1. Y2IrIn (space group P4/mmm), (110) surface, 12.1 Å film: SevenNet-0 (machine-learned potential) surface energy per unit area 0.89 J/m^2
2. KLiHgF6(11-20) (space group P312), 8.1 Å film: PET-MAD-S 1.6 (machine-learned potential) surface energy per unit area 0.38 J/m^2
3. ZnSe(11-20) (space group R3m), 8.0 Å film: MACE-MPA-0+D3(BJ) (machine-learned potential) surface energy per unit area 0.53 J/m^2 [experiment: ZnSe (F-43m): surface energy 0.6 J/m² ((110) face, fracture energy, fracture experiments)]
4. CaSn2Se3(010) (space group C2/m), 12.7 Å film: r2SCAN surface energy per unit area 0.40 J/m^2
5. Hf3P(010) (space group Cmcm), 15.4 Å film: r²SCAN+SOC (remark: doubtful: it includes the strain energy of another functional's geometry) surface energy per unit area 2.06 J/m^2
6. Rb5Cl4I(100) (space group C2/m), 20.5 Å film: HSE12s (remark: doubtful: it includes the strain energy of another functional's geometry) surface energy per unit area 0.23 J/m^2
7. Ba2Cu3Se2O2(100) (space group I4/mmm), 8.0 Å film: r2SCAN surface energy per unit area 0.70 J/m^2
8. Ca2AlSi (space group Amm2), (010) surface, 19.9 Å film: LDA surface energy per unit area 1.03 J/m^2
9. ScCoCuIn (space group F-43m), (110) surface, 4.4 Å film: PBEsol surface energy per unit area 1.33 J/m^2
10. Zr2O(11-20) (space group P-3m1), 6.5 Å film: HSE12 (remark: doubtful: it includes the strain energy of another functional's geometry) surface energy per unit area 2.02 J/m^2
11. K2TeBr4I2(001) (space group C2/m), 19.3 Å film: GAM (remark: doubtful: it includes the strain energy of another functional's geometry) surface energy per unit area 0.07 J/m^2
12. Ag2Cu3Al(110) (space group P2/m), 9.4 Å film: r²SCAN+SOC (remark: doubtful: it includes the strain energy of another functional's geometry) surface energy per unit area 1.25 J/m^2
13. LaIr4B4(001) (space group P4_2/n), 5.9 Å film: MACE-MPA-0 (machine-learned potential) surface energy per unit area 1.98 J/m^2
14. Ta2Nb2CN(11-20) (space group P3m1), 9.3 Å film: BEEF-vdW (remark: doubtful: it includes the strain energy of another functional's geometry) surface energy per unit area 3.09 J/m^2
15. Ba4PtP(001) (space group C2/c), 12.7 Å film: r2SCAN surface energy per unit area 0.30 J/m^2
16. Hf2ZrN(110) (space group Pnna), 9.4 Å film: r2SCAN surface energy per unit area 2.24 J/m^2
17. Sr3SSe2(11-20) (space group P-3m1), 10.8 Å film: PBEsol surface energy per unit area 0.83 J/m^2
18. FePd2Cu (space group I4/mmm), (100) surface, 3.9 Å film: HSE06 (remark: doubtful: it includes the strain energy of another functional's geometry) surface energy per unit area 1.56 J/m^2
19. Ta2Ru3(110) (space group I4/mmm), 4.5 Å film: rMS-RPBEl (remark: doubtful: it includes the strain energy of another functional's geometry) surface energy per unit area 2.30 J/m^2
20. Mo2GaC MAX phase (space group P63/mmc), (10-10) surface, 7.9 Å film: PBEsol surface energy per unit area 2.85 J/m^2
21. KAg2 (space group P63/mmc), (10-10) surface, 9.9 Å film: r²SCAN+D3(BJ)-ATM (remark: doubtful: it includes the strain energy of another functional's geometry) surface energy per unit area 0.46 J/m^2
22. In3GaAs4 (space group P3m1), (11-20) surface, 4.2 Å film: r²SCAN+D4 surface energy per unit area 0.52 J/m^2
23. AuCu4 (space group I4/m), (110) surface, 8.3 Å film: LDA (remark: doubtful: it includes the strain energy of another functional's geometry) surface energy per unit area 2.26 J/m^2 [experiment: Cu0.8Au0.2 (alloy): mean surface energy 1.16 J/m² (1123 K)]
24. RhPd(10-11) (space group P-3m1), 9.1 Å film: LDA (remark: doubtful: it includes the strain energy of another functional's geometry) surface energy per unit area 2.67 J/m^2